Calculated properties

B3LYP-D4/C-PCM with no outer waters predicts that aqueous [SnF4(H2O)2] (octahedral, singlet) has a length of the Sn–F bond of 1.971 Å and a Sn–O distance to the aqua ligand of 2.185 Å.